{"formula": "strontium magnesium tin nitride SrMg3SnN4", "sg": "No. 8", "case": "neutral Vac_N center (site 3 of 4), 27-site supercell, all Δμ = 0 relative to the elemental phases", "xc": "GGA-PBEsol", "defect formation enthalpy ΔH_f [eV]": 2.9}
{"formula": "Ca2Pd6Si", "sg": "R-3m", "case": "(0001) surface, 10.1 Å film", "xc": "HSE", "DOS within ~0.2 eV of E_F [states/eV per atom]": 0.243}
{"formula": "CdZn4SSe4", "sg": "No. 119", "xc": "PET-MAD-S 1.6 (machine-learned potential)", "formation energy per atom [eV atom⁻¹]": -0.9}
{"formula": "niobium sulfide NbS", "sg": "No. 156", "xc": "BEEF-vdW", "DOS within ~0.4 eV of E_F [states/eV per atom]": 0.618}
{"formula": "intermetallic TiMo7", "sg": "No. 166", "case": "neutral Vac_Ti center, 32-atom supercell, Ti-rich conditions", "xc": "GGA-PBEsol", "defect formation enthalpy ΔH_f [eV]": 4.1}
{"formula": "indium gallium antimonide In2Ga5Sb7", "sg": "No. 160", "case": "neutral Vac_In center (site 2 of 2), 42-atom simulation cell", "xc": "r²SCAN", "average outward displacement of the defect's nearest neighbors [angstrom]": -0.454, "maximum change in position of a host atom [angstrom]": 0.481}
{"formula": "AgCu8In3", "sg": "Cm", "case": "neutral In vacancy (next to 3 Ag, 12 Cu and 1 In), 36-atom cell", "xc": "r²SCAN", "DOS within ~0.4 eV of E_F [states/eV per atom]": 0.346}
{"formula": "intermetallic NbRhAu", "sg": "No. 107", "case": "(110) facet, 9.5 Å slab", "xc": "DFT-LDA", "remark": "doubtful: it includes the strain energy of another functional's geometry", "surface energy per unit area [J m-2]": 1.9}